Calculated properties

| crystal | space group | case | theory | remark | top zone-centre optical mode [1/cm] |
|---|---|---|---|---|---|
| ZnGeO3 | Amm2, orthorhombic | +1.6% uniaxial strain parallel to [010] | DFT-r2SCAN | without LO-TO splitting | 829 |
| HfNb2Mn | Immm, orthorhombic | - | MACE-MPA-0 (machine-learned potential) | without LO-TO splitting | 223 |